Computed values

When SnHfPb$_2$O$_6$ in #225 is calculated with PW91 (remark: doubtful: it includes the strain energy of another functional's geometry), the formation energy per atom is -2.0 eV atom⁻¹.
We ran DFT-PBE on ZrS$_2$ in #137 and found that its frequency of the lowest Γ-point optical mode (negative values denote imaginary frequencies) is -63.28 cm-1.
We ran MACE-MPA-0 (machine-learned potential) on ordered Ta$_{0.25}$Nb$_{0.75}$Se$_2$ in #10 (+0.75% strain applied along the [100] axis) and found that its ΔE vs. the undeformed cell is 0.179 meV/atom and its axial stress under uniaxial loading (tensile positive) is 0.319 GPa.
When Zn$_6$CdO$_7$ in #44 (+2.4% (010) biaxial strain, out-of-plane dimension fixed) is calculated with DFT-PBEsol, the calculated minimum direct band gap is 0.261 eV.
We ran PET-OMat-S (machine-learned potential) on Zn$_7$Mo in #225 and found that its formation energy per atom is 0.0 eV atom⁻¹.
When Mo$_3$W$_2$Nb in #35 (-3% (010) biaxial strain) is calculated with PET-MAD-S 1.6 (machine-learned potential), the V/N is 16 A^3/atom.
We ran DFT-r2SCAN on potassium hexafluorotitanate (K2TiF6) in P-3m1 and found that its frequency of the lowest Γ-point optical mode (negative values denote imaginary frequencies) is 61.50 cm-1, its orientationally averaged electronic relative permittivity ε$_r$,∞ is 2.243, its directionally averaged long-wavelength refractive index is 1.498 and its linear birefringence (e-ray index minus o-ray index) is -0.017. As measured, it has a refractive index of 1.475 (at 589 nm).
When NiAl4 in R-3m is calculated with BLYP, the V/N is 16 A^3/atom.
We ran HSE06@PBE on ordered In$_{0.125}$Al$_{0.875}$N in #123 and found that its calculated bandgap is 3.6 eV.
We ran PET-MAD-S 1.6 (machine-learned potential) on B2 TlMg (+0.75% (001) biaxial strain) and found that its ΔE vs. the undeformed cell is 0.187 meV/atom and its average in-plane stress (tensile positive) is 0.149 GPa.
We ran DFT-PBEsol on PdNi$_2$Co in #65 (constrained to the CoNi$_2$Cu lattice) and found that its N(E) within ~0.2 eV of E$_F$ is 1.280 states/eV per atom, its mean Fermi speed is 2.540 10⁵ m/s, its spin polarization near the Fermi level is -75.00 % and its largest local spin magnetic moment μ$_{spin}$ is 1.828 μB.
When ScSb$_2$S$_4$I in #123 is calculated with DFT-r2SCAN, the V/N is 32 A^3/atom.